Computed values

With PBEsol, we obtain for B19 MoRh a density of states within about 0.2 eV of the Fermi energy of 0.764 states/eV per atom, an average vF of 5.105 10⁵ m/s, an isotropic shear modulus μ (Hill approximation) of 151.1 GPa, an isotropic Young's modulus in the Voigt–Reuss–Hill (VRH) scheme of 387.3 GPa, a Poisson's ratio (Voigt–Reuss–Hill average) of 0.282 and a polycrystalline P-wave velocity of 6.554 km/s. With r2SCAN, we obtain for LuTaN2O [Pmc21] a heat of formation of -2.13 eV per atom. Calculations on Li2HfCl6 [R-3] with optB88-vdW yield an average volume per atom of 22.1 Å^3/atom. Calculations on ordered TaZr0.25Ti0.75Si [C2/m] with r2SCAN yield an avg. distance from Ti to its 8 NNs of 2.624 angstrom and an avg. distance from Zr to its 8 NNs of 2.655 angstrom. With PBEsol, we obtain for NiPt5Fe2 [I4/mmm] (-2.4% biaxial strain parallel to (001)) a net magnetic moment μ of 1.08 μB/atom. Calculations on Sr2SnO2SeS [Cm] (+1% biaxial strain parallel to (100)) with PET-OMAD-S (machine-learned potential) yield an energy relative to the unstrained structure of 1.460 meV per atom and a ⟨σ∥⟩ (tension positive) of 1.105 GPa. With SCAN, we obtain for PtSi2 [Fm-3m] an average volume per atom of 15.7 Å^3/atom. Calculations on LiCa2NS [P4/mmm] with PBEsol yield an isotropic shear modulus μ (Hill approximation) of 51.03 GPa, an isotropic Young's modulus in the Voigt–Reuss–Hill (VRH) scheme of 122.3 GPa, a C11 of 164.2 GPa, a C12 of 35.47 GPa and a C13 of 21.34 GPa. With HSE06, we obtain for Sb3AlNAs3 [Cm] (keeping the In3AlNAs3 lattice) a calculated band-gap energy of 0.00 eV. With r2SCAN+D3(BJ), we obtain for Pt3STe3Se2 [R3] (remark: doubtful: the cell and its end members may not have kept one structure) a mixing energy relative to Pt3SSe5 and Pt3STe5 in the R3 structure of 8.876 meV per atom. With B3PW91, we obtain for LaBrI2 [Cmcm] (+3% equibiaxial strain in (010), other strain components zero) a calculated Eg^dir of 4.029 eV. With HSE06, we obtain for Cu2ZrS3 [C2/m] a heat of formation of -1.05 eV per atom. Calculations on Ba2SbNbO6 [C2/m] with PBEsol (remark: doubtful) yield an average high-frequency dielectric constant of 6.838 and an orientationally averaged refractive index in the long-wavelength limit of 2.615. Calculations on ZrScAg2Ga2 [C2/m] with r2SCAN yield a ρ of 7.388 g/cm³, a mean nearest-neighbour (NN) spacing of 2.725 angstrom, an avg. distance from Sc to its 14 NNs of 3.074 angstrom and an avg. distance from Zr to its 14 NNs of 3.040 angstrom. With optB88-vdW, we obtain for SrSnC [P4/nmm] an average volume per atom of 24.1 Å^3/atom. Calculations on RbK3Na2As2 [P3m1] (-2% uniaxial strain along [11-20]) with vdW-DF-cx yield an average volume per atom of 32.6 Å^3/atom. With PBEsol, we obtain for PtNi2Si [I4/mcm] a density of states within about 0.4 eV of the Fermi energy of 0.538 states/eV per atom, an isotropic shear modulus μ (Hill approximation) of 92.13 GPa, an isotropic Young's modulus in the Voigt–Reuss–Hill (VRH) scheme of 244.8 GPa, a C11 of 381.3 GPa, a C12 of 156.6 GPa and a C13 of 172.9 GPa. Calculations on fluorite-type PtIn2 with r2SCAN yield a lattice parameter a of 6.406 angstrom, a ρ of 10.73 g/cm³, a mean nearest-neighbour (NN) spacing of 2.774 angstrom, a distance from platinum to the closest atom in its first coordination shell of 2.774 angstrom and a d_max from Pt to its first coordination shell of 2.774 angstrom. Experimentally, it has a = 6.35 Å (C1 (fluorite or antifluorite type)) and a density of 10.94 g/cm³ (damiaoite, given as specific gravity). With MACE-MPA-0 (machine-learned potential), we obtain for CsSnCl3 [I4/mcm] a lowest q = 0 optical phonon frequency ν_opt (minus sign if imaginary) of -70.04 cm^-1. Calculations on In6Sb3Te2Se [C2/m] with MACE-MPA-0 (machine-learned potential) yield a bulk modulus of 47 GPa. With PBEsol, we obtain for YGaO2S [P4mm] a C13 of 59.08 GPa, a C33 of 180.3 GPa, a C44 of 40.36 GPa, a Poisson's ratio (Voigt–Reuss–Hill average) of 0.289, a polycrystalline P-wave velocity of 6.248 km/s and a polycrystalline transverse sound velocity of 3.404 km/s. With MS2, we obtain for KNaC2N2 [C2/c] (remark: doubtful: it includes the strain energy of another functional's geometry) a heat of formation of -0.27 eV per atom. Calculations on Ti2VSn [P4/mmm] with r2SCAN+rVV10 yield a density of states within about 0.2 eV of the Fermi energy of 0.741 states/eV per atom and an average vF of 3.247 10⁵ m/s. Calculations on AlClBrI [P21/m] with PET-MAD-S 1.6+D3(BJ) (machine-learned potential) (remark: without LO-TO splitting) yield a top zone-centre optical mode of 553 cm^-1. Calculations on Na2BaSnBr6 [R3] with r2SCAN+SOC (remark: doubtful) yield a reciprocal of the direction-averaged inverse hole effective mass of 2.620 m_e. Calculations on roquesite (CuInS2) (+3% equibiaxial strain in (001), other strain components zero) with vdW-DF-cx yield an energy relative to the unstrained structure of 17.29 meV per atom and a ⟨σ∥⟩ (tension positive) of 3.858 GPa. With PET-OMAD-S (machine-learned potential), we obtain for KAg2 [Imma] an average volume per atom of 25.6 Å^3/atom. With HSE06, we obtain for ordered In0.4Al0.6As0.2Sb0.8 [R3m] an average volume per atom of 30.2 Å^3/atom. Calculations on HfTa3C2As2 [P3m1] with LDA (VWN) yield a calculated band-gap energy of 0.00 eV. Calculations on Cu2CdSiS2Te2 [Fmm2] (under 2 GPa pressure) with MACE-MPA-0 (machine-learned potential) (remark: without LO-TO splitting) yield a top zone-centre optical mode of 417 cm^-1. Calculations on ordered Hf0.5Zr0.5B2 [Immm] with MACE-MPA-0 (machine-learned potential) yield an average volume per atom of 10.2 Å^3/atom. Calculations on Zr2Ta3Al [Cmmm] with r2SCAN+rVV10 yield a heat of formation of 0.01 eV per atom.